According to PBE, a neutral nitrogen-on-carbon antisite in CN3Ti4 in Pmmm (simulation box of 32 atoms) has a density of states within about 0.4 eV of the Fermi energy of 0.377 states/eV per atom.
According to PBEsol, a neutral boron vacancy in AlB2-type molybdenum diboride (simulation box of 24 atoms) has a density of states within about 0.4 eV of the Fermi energy of 0.449 states/eV per atom.
According to LDA, Al9BaFe2 in P6/mmm has a density of states within about 0.4 eV of the Fermi energy of 0.594 states/eV per atom.
According to r²SCAN, HfSi4Ti2Zr in Pm has a density of states within about 0.4 eV of the Fermi energy of 0.330 states/eV per atom.
According to r²SCAN, Mg substituting for Ag (site 3 of 3) in Ag3Sb in Pmm2 (1 in 24) has a density of states within about 0.4 eV of the Fermi energy of 0.250 states/eV per atom.
At the PBEsol level, Al2GeNi9 in P-3m1 (remark: doubtful) shows a density of states within about 0.4 eV of the Fermi energy of 0.791 states/eV per atom and a DOS spin polarization near EF of -22.15 %.
According to r²SCAN, Zn substituting for Au in AuSb2 in Pa-3 (12.5% Zn) has a density of states within about 0.4 eV of the Fermi energy of 0.375 states/eV per atom.
According to PBE, platinum replacing nickel in LaNi2P2 in I4/mmm (on 1 of 10 sublattice sites) has a density of states within about 0.4 eV of the Fermi energy of 0.465 states/eV per atom.
At the WC+SOC level, AuHf2 in I4/mmm shows a density of states within about 0.4 eV of the Fermi energy of 0.518 states/eV per atom.
According to r²SCAN, Ga substituting for Nb (site 1 of 2) in Nb2WMoS8 in Pmm2 (1 in 8) has a density of states within about 0.4 eV of the Fermi energy of 0.370 states/eV per atom.
At the r²SCAN level, substitutional aluminum in hcp cadmium metal in P63/mmc (on 1 of 36 sublattice sites) shows a density of states within about 0.4 eV of the Fermi energy of 0.220 states/eV per atom.
According to WC, Mo substituting for W in W in Im-3m (3.12% Mo) has a density of states within about 0.4 eV of the Fermi energy of 0.473 states/eV per atom.
At the PW91 level, corundum-type Ti2O3 in R-3c (remark: doubtful) shows a density of states within about 0.4 eV of the Fermi energy of 0.474 states/eV per atom.
According to LDA, PbRuO4 in P-421m has a density of states within about 0.4 eV of the Fermi energy of 0.422 states/eV per atom.
At the LDA level, substitutional indium in Au (gold) (doped with 3.7% indium) (remark: doubtful: the k-mesh, or the interpolation on it, may be too coarse) shows a density of states within about 0.4 eV of the Fermi energy of 0.320 states/eV per atom.
At the revPBE level, Cd3SnS4 in Cmmm (remark: doubtful: the average over energy may be far from the value at the Fermi level itself, and can even change the other way) shows a density of states within about 0.4 eV of the Fermi energy of 0.106 states/eV per atom.
At the rev-vdW-DF2 level, niobium replacing tantalum in S4TaW in P-6m2 (on 1 of 4 sublattice sites) shows a density of states within about 0.4 eV of the Fermi energy of 0.356 states/eV per atom.
According to PBE, C5GePbSi4Sn in Cm has a density of states within about 0.4 eV of the Fermi energy of 0.059 states/eV per atom.
According to PBE, gallium replacing germanium (next to 1 Ge and 3 Sn) in Ge3Sn in P3m1 (on 1 of 27 sublattice sites) has a density of states within about 0.4 eV of the Fermi energy of 0.134 states/eV per atom.
At the r²SCAN level, aluminum replacing germanium in Heusler GeLiPd2 in Fm-3m (doped with 12.5% aluminum) shows a density of states within about 0.4 eV of the Fermi energy of 0.435 states/eV per atom.
According to SCAN, Au4Br2ClN3 in C2 has a density of states within about 0.4 eV of the Fermi energy of 0.320 states/eV per atom.
According to PBE, a neutral Zr vacancy in Hf2ZrC3 in P-3m1 (24-atom cell) has a density of states within about 0.4 eV of the Fermi energy of 0.304 states/eV per atom.
At the rev-vdW-DF2 level, WHfS2Te2 in P-6m2 shows a density of states within about 0.4 eV of the Fermi energy of 0.501 states/eV per atom.
According to r²SCAN, Fe2Co3Ni3 in Pmmm has a density of states within about 0.4 eV of the Fermi energy of 0.680 states/eV per atom, a DOS spin polarization near EF of -62.85 % and a largest single-site spin moment (m_max) of 3.010 μ_B.
According to LDA, HfO4W in Pc (remark: doubtful: the average over energy may be far from the value at the Fermi level itself, and can even change the other way) has a density of states within about 0.4 eV of the Fermi energy of 0.364 states/eV per atom.
According to LDA, bromine replacing selenium (next to 3 Ta) in Se2TaTe2W in P3m1 (+2% biaxial strain in the (0001) plane, 1/8 doping) has a density of states within about 0.4 eV of the Fermi energy of 0.272 states/eV per atom.
According to PBEsol, P4Ta in C2/c has a density of states within about 0.4 eV of the Fermi energy of 0.340 states/eV per atom.
At the PBE+D3(BJ) level, S2Se2TaW in P-6m2 (remark: doubtful) shows a density of states within about 0.4 eV of the Fermi energy of 0.363 states/eV per atom.
At the PBE+D3(BJ) level, NbS4Ta in P-3m1 shows a density of states within about 0.4 eV of the Fermi energy of 0.467 states/eV per atom.
According to PBEsol, a neutral Cu-on-Te antisite in CuBiOTe in P4/nmm (32-atom cell) has a density of states within about 0.4 eV of the Fermi energy of 0.221 states/eV per atom.
At the PBEsol level, vanadium replacing niobium (site 1 of 2) in Nb3Se8Ta in P2/m (on 1 of 6 sublattice sites) shows a density of states within about 0.4 eV of the Fermi energy of 0.646 states/eV per atom, a DOS spin polarization near EF of 4.37 %, a net spin magnetic moment per cell of 1.713 μ_B and a largest single-site spin moment (m_max) of 1.147 μ_B.
At the PBEsol level, a neutral boron vacancy in BCoFe in Fmmm (simulation box of 36 atoms) shows a density of states within about 0.4 eV of the Fermi energy of 0.866 states/eV per atom, a DOS spin polarization near EF of -22.43 %, a net spin magnetic moment per cell of 33.63 μ_B and a largest single-site spin moment (m_max) of 1.911 μ_B.